DFT results

The band of the torsion of CH3 bonded to N (mixed with the skeletal bend at Hf bonded to three N and O; rock of CH3 bonded to N; 2 modes per cell) at the reacting site after the step Zn-O-H* + Hf(NMe2)4 → Zn-O-Hf(NMe2)3* + HNMe2 (earlier: ZnMe2 binds at O-H and loses Me as CH4, then H2O replaces the grafted group's Me with OH, releasing CH4) on α-cristobalite SiO<sub>2</sub>(101) surface with 4.9 single silanol groups per nm² (1.6 nm² cell) was studied in r2SCAN+rVV10 (remark: the product may have lower forms), where its relative weight of the specified vibration in the band equals 59 %.